DFT results

With r2SCAN, we obtain for a neutral Fe vacancy in Fe3Ir [R-3m] (32-atom cell, Fe-rich) a formation energy of 2.13 eV. Calculations on tetragonal PtGaSi [No. 129] with r2SCAN yield a lattice constant a of 4.126 Å, a lattice constant c of 5.862 Å, a density of 9.746 g/cm³, a mean distance to the nearest neighbour of 2.504 Å and a shortest distance between two atoms of 2.445 Å.